Simulation summary

Q: What does rSCAN give for N3Nb2Ta4 (No. 8) (+2% biaxial strain in the (001) plane, other dimensions held)?
A: The density of states within about 0.2 eV of the Fermi energy is 0.361 states/eV per atom.

Q: What does DFT (PBE) give for a sheet of Ge2S2SeTe?
A: The density of states within about 0.2 eV of the Fermi energy is 0.323 states/eV per atom.

Q: What does r2SCAN meta-GGA give for In3Ni2Pd (No. 65) (+2% biaxial strain in the (001) plane)?
A: The density of states within about 0.2 eV of the Fermi energy is 0.507 states/eV per atom, the energy difference ΔE with respect to the unstrained lattice is 10.37 meV/atom and the mean in-plane stress (negative in compression) is 4.249 GPa.

Q: What does DFT (PBEsol) give for Mo2W (No. 12) (+2% biaxial strain in the (001) plane, other dimensions held)?
A: The density of states within about 0.2 eV of the Fermi energy is 0.557 states/eV per atom, the energy difference ΔE with respect to the unstrained lattice is 23.94 meV/atom and the mean in-plane stress (negative in compression) is 12.14 GPa.

Task: estimate the DFT-LDA result for SnTe (R-3m) (on the lattice of GeTe) (remark: doubtful).
Answer: density of states within about 0.2 eV of the Fermi energy 0.123 states/eV per atom

Q: What does DFT (PBEsol) give for TiMoRu2 (P4/mmm) (on the lattice of TiNbRu2)?
A: The density of states within about 0.2 eV of the Fermi energy is 0.873 states/eV per atom and the average vF is 3.399 10⁵ m/s.

Task: estimate the PBE+D3(BJ) result for BiSbTe3 (Cm) (at 2 GPa) (remark: doubtful).
Answer: density of states within about 0.2 eV of the Fermi energy 0.092 states/eV per atom

Task: estimate the DFT (PBEsol) result for LuNi4Si4Y (No. 12) (-1.5% biaxial strain in the (001) plane).
Answer: density of states within about 0.2 eV of the Fermi energy 0.581 states/eV per atom, energy difference ΔE with respect to the unstrained lattice 6.136 meV/atom and mean in-plane stress (negative in compression) -4.659 GPa

Task: estimate the vdW-DF result for AgCuLa (No. 187).
Answer: density of states within about 0.2 eV of the Fermi energy 0.754 states/eV per atom and average vF 4.642 10⁵ m/s

Task: estimate the DFT (PBE) result for CMo (No. 194).
Answer: density of states within about 0.2 eV of the Fermi energy 0.390 states/eV per atom and average vF 3.686 10⁵ m/s

Q: What does LAK give for C2MoTa (No. 164)?
A: The density of states within about 0.2 eV of the Fermi energy is 0.585 states/eV per atom and the average vF is 3.856 10⁵ m/s.

Q: What does r2SCAN meta-GGA give for CdLa2Pb (No. 38) (remark: doubtful: the average over energy may be far from the value at the Fermi level itself, and can even change the other way)?
A: The density of states within about 0.2 eV of the Fermi energy is 1.193 states/eV per atom.

Q: What does MS2 give for O4TaV (No. 65)?
A: The density of states within about 0.2 eV of the Fermi energy is 0.316 states/eV per atom, the spin polarization near the Fermi level is 88.22 % and the maximum site-projected spin moment is 1.781 Bohr magnetons.

Q: What does DFT (PBE) give for face-centered cubic Be?
A: The density of states within about 0.2 eV of the Fermi energy is 0.092 states/eV per atom, the Voigt–Reuss–Hill shear modulus is 124.4 GPa, the Hill-averaged Young's modulus is 285.1 GPa, the VRH Poisson's ratio is 0.146, the longitudinal wave velocity of the polycrystalline aggregate is 12.49 km/s and the aggregate shear-wave velocity VS is 8.046 km/s.
Experimentally, Be (P63/mmc) has a shear modulus of 140 GPa (polycrystal, extruded structural-grade beryllium), a Young's modulus of 290 GPa (293 K), a Poisson's ratio of 0.08 (I-70-A optical grade) and a longitudinal speed of sound of 12.89 km/s (isotropic). Experimentally, Be (phase not stated) has a transverse speed of sound of 8880 m/s, or 8.88 km/s (isotropic, derived from tabulated elastic moduli).

Q: What does DFT (PBEsol) give for C2TaTi (No. 166) (+0.8% uniaxial strain along [1-100])?
A: The density of states within about 0.2 eV of the Fermi energy is 0.296 states/eV per atom, the energy difference ΔE with respect to the unstrained lattice is 0.995 meV/atom and the σ_uniaxial (tensile > 0) is 3.922 GPa.

Task: estimate the r2SCAN meta-GGA result for Si4GeSn3 (Cmm2) (+1.6% biaxial strain in the (001) plane).
Answer: density of states within about 0.2 eV of the Fermi energy 0.013 states/eV per atom, energy difference ΔE with respect to the unstrained lattice 4.637 meV/atom and mean in-plane stress (negative in compression) 1.833 GPa

Q: What does DFT (PBE) give for AlCu2Rh (No. 10) (on the lattice of NiCu2Al)?
A: The density of states within about 0.2 eV of the Fermi energy is 0.404 states/eV per atom and the average vF is 5.442 10⁵ m/s.

Q: What does DFT (PBEsol) give for MoN2V (No. 123)?
A: The density of states within about 0.2 eV of the Fermi energy is 0.799 states/eV per atom, the spin polarization near the Fermi level is 16.41 % and the maximum site-projected spin moment is 0.455 Bohr magnetons.

Q: What does SCAN give for FePd3 (No. 221) (on the lattice of Ni3Fe)?
A: The density of states within about 0.2 eV of the Fermi energy is 0.580 states/eV per atom, the average vF is 4.227 10⁵ m/s, the spin polarization near the Fermi level is -51.58 % and the maximum site-projected spin moment is 3.138 Bohr magnetons.
Experimentally, unstrained FePd3 (Cu3Au type, Pm-3m) has an ordered moment of 2.73 μB (for Fe, 300 K, neutron diffraction and magnetization).

Q: What does optB86b-vdW give for GeSnTe4 (No. 164) (remark: doubtful)?
A: The density of states within about 0.2 eV of the Fermi energy is 0.771 states/eV per atom.

Task: estimate the DFT (PBE) result for Ni3RuSi4 (No. 6) (+1% biaxial strain in the (001) plane).
Answer: density of states within about 0.2 eV of the Fermi energy 0.238 states/eV per atom, energy difference ΔE with respect to the unstrained lattice 2.388 meV/atom and mean in-plane stress (negative in compression) 2.964 GPa

Q: What does optB88-vdW give for A15 AuZr3 (No. 223) (+1% biaxial strain in the (110) plane)?
A: The density of states within about 0.2 eV of the Fermi energy is 1.134 states/eV per atom.

Task: estimate the DFT (PBE) result for HfZrWMo3 (R3m) (-1.5% biaxial strain in the (0001) plane).
Answer: density of states within about 0.2 eV of the Fermi energy 0.499 states/eV per atom

Q: What does DFT-LDA give for MgAg (R-3m) (-3% biaxial strain in the (0001) plane)?
A: The density of states within about 0.2 eV of the Fermi energy is 0.314 states/eV per atom, the average vF is 10.51 10⁵ m/s, the energy difference ΔE with respect to the unstrained lattice is 17.39 meV/atom and the mean in-plane stress (negative in compression) is -5.491 GPa.